zircon-type LuO₄V (I4₁/amd, No. 141), aluminum substituting for vanadium, 1 of 6 replaced | DFT (PBEsol) | total spin magnetic moment of the cell: 2 μ_B | largest single-site spin moment (m_max): 0.323 μ_B
TiMo3S6Se2 (Pmm2), neutral S vacancy (next to 2 Mo and 1 Ti), 24-atom cell | r2SCAN+D3(BJ) | average outward displacement of the defect's nearest neighbors: 0.159 Å | maximum host-atom displacement: 0.484 Å
BaO₃ (Aea2, No. 41), (010) face, slab thickness = 10.7 Å | HSEsol+SOC | calculated E_g^dir: 4.256 eV
AuPt₂Y₃Zn₃ (P-62m, No. 189), (10-10) face, slab thickness = 12.6 Å | DFT (PBEsol) | D(E) averaged from about 0.2 eV below to about 0.2 eV above E_F: 0.705 states/eV per atom
ordered W₀.₇₅Mo₀.₂₅Si₂ (P4/mmm, No. 123), iron substituting for molybdenum, 1 of 4 replaced | DFT (PBEsol) | D(E) averaged from about 0.4 eV below to about 0.4 eV above E_F: 0.153 states/eV per atom | spin polarization near the Fermi level: 7.47 % | total spin magnetic moment of the cell: 1.248 μ_B | largest single-site spin moment (m_max): 1.181 μ_B
BiLaO₂Te (P2₁/m, No. 11) | r2SCAN meta-GGA | cell volume per atom: 23.3 Å³/atom
BiCsLiTl (R3m, No. 160), tin substituting for bismuth, 1 of 8 replaced | r2SCAN meta-GGA | substitution energy E_sub: 0.98 eV
CaCuMg (P2₁/c, No. 14), tin substituting for magnesium, 1 of 8 replaced | mBEEF (remark: doubtful: it includes the strain energy of another functional's geometry) | substitution energy E_sub: -1.05 eV
Fe₃Hf₂Sn (P6₃/mmc, No. 194) | DFT (PBEsol) | C13: 111.5 GPa | C33: 288.8 GPa | C44: 61.80 GPa | largest single-site spin moment (m_max): 1.645 μ_B | Poisson's ratio from the Hill-averaged bulk and shear moduli: 0.288 | isotropic aggregate V_P: 4.946 km/s
ScI3, Lu substituting for Sc in a sheet, 1 in 8 | HSE06 hybrid DFT | lattice constant a: 7.338 Å | z_max − z_min of the atomic positions: 3.428 Å | average nearest-neighbor distance at the 6-coordinate dopant site: 2.978 Å | per-atom area change ΔA/A_0: 0.853 %
Ga₄MgO₈Zn (C2/m, No. 12), neutral gallium-site vacancy (4-fold site), periodic cell with 28 atoms | DFT (PBEsol) | total spin magnetic moment of the cell: 3 μ_B | largest single-site spin moment (m_max): 0.578 μ_B
Hf4NbCN4 (Cm), neutral N vacancy (site 4 of 4), 30-atom cell | MS-PBEl | D(E) averaged from about 0.4 eV below to about 0.4 eV above E_F: 0.321 states/eV per atom
GaAlTe2 (P-6m2), Zn substituting for Ga, 1 in 8 | rVV10 (remark: doubtful) | total spin magnetic moment of the cell: 0.474 μ_B | largest single-site spin moment (m_max): 0.022 μ_B
CoNiPdPt (I-4m2, No. 119), neutral nickel antisite on the platinum site, periodic cell with 32 atoms | r2SCAN meta-GGA | D(E) averaged from about 0.4 eV below to about 0.4 eV above E_F: 0.956 states/eV per atom | spin polarization near the Fermi level: -67.54 % | total spin magnetic moment of the cell: 29.64 μ_B | largest single-site spin moment (m_max): 2.135 μ_B
B₂Ta₃ (P4/mbm, No. 127), zirconium substituting for tantalum (12-fold site), 1 of 24 replaced | r2SCAN+SOC | substitution energy E_sub: 1.12 eV
BaCd₂Cs₂Te₄ (C2/m, No. 12), (010) face, slab thickness = 9.4 Å | HSE12 | calculated E_g^dir: 2.013 eV